DFT results

Q: What does r²SCAN give for corundum (alumina)?
A: The energy of formation is -3.31 eV/atom.
In the lab, Al2O3 (R-3c) shows a formation enthalpy of -1675.7 kJ/mol (rhombohedral, 298 K).